## Sb(011̄2) contact to monolayer GaS
r²SCAN+rVV10 results
rigid work of separation: 0.288 J/m²
interlayer spacing at the contact: 3.37 Å
contact work function: 4.28 eV
change in E_vac after adding the 2D layer: 0.0176 eV

## rhodium silicide (Rh₃Si₄) in Pnma
r²SCAN results
volume per atom: 14.2 A^3/atom